We ran rev-vdW-DF2 on the band of the Si-O stretch of OH bonded to Si (mixed with the bend of OH bonded to Si; motion of the slab's own bonds; 6 modes per cell) at the reacting site before the step Ru(chd)(CO)3 → Ru(chd)(CO)2* + CO (chd = 1,3-cyclohexadiene) on α-cristobalite SiO2(101) with a single-silanol density of 4.9 nm⁻² (lateral cell size 1.6 nm²) (remark: not checked against measurements) and found that its infrared intensity per cell for polarization perpendicular to the surface is 400 km/mol.